First-principles data

Formula; Space group; System; Functional; Remark; Result
ZrNCl; -; sheet; DFT (PBEsol); -; electron affinity 4.73 eV
trigonal Co2Pd; P-3m1, trigonal; -; DFT (PBE); -; "density of states within about 0.2 eV of the Fermi level 0.898 states/eV per atom; mean Fermi velocity 3.631 10⁵ m/s; spin polarisation near the Fermi level -62.64 %; largest spin moment on one atom 1.803 μB"
MoSi2-type Al2Fe (110) surface; I4/mmm, tetragonal; 10.5 Å slab; DFT (PBEsol); doubtful; surface energy 2.11 J/m2
Si6Ge3CSn2; Cm; -; r2SCAN meta-GGA; doubtful; density of states within about 0.4 eV of the Fermi level 0.093 states/eV per atom
monoclinic N2OSiTi; Cm, monoclinic; -; DFT (PBE); -; "highest zone-centre vibration of the computed cell 999.5 cm⁻¹; hole mass (harmonic mean over directions) 1.390 m_e"
rhombohedral Al2AsSb; R3m, rhombohedral; -; DFT (PBEsol); -; lowest optical phonon at the zone centre (negative if imaginary) 56.36 cm⁻¹
orthorhombic Co2LaNi2Zn; Ama2, orthorhombic; -; optB88-vdW; -; net magnetic moment 0.36 μB/atom
monoclinic Hf2SSe7Sn2; Cm, monoclinic; -; PBE+D3(BJ); -; volume 25.0 Å³/atom
potassium fluoride (KF); -; (001) slab, around 14 Å in thickness; HSE06@PBE; -; ionization energy 7.79 eV
iridium ditelluride (IrTe2); -; (100) slab, around 10 Å in thickness; DFT (PBEsol); -; work function 4.80 eV
monoclinic MoSi2Ti (100) surface; P21/m, monoclinic; 9.7 Å slab; optB88-vdW; -; density of states within about 0.2 eV of the Fermi level 0.781 states/eV per atom
tungstenite (tungsten(IV) sulfide); P63/mmc, hexagonal; 2D sheet, 3L; rev-vdW-DF2; -; "mean distance to the nearest neighbour 2.417 Å; height between the outermost atoms 15.59 Å; mean spacing of the layers 6.217 Å"